Calculated properties

CuNb3F18 (R-3) by r2SCAN+rVV10 => bulk modulus 23 GPa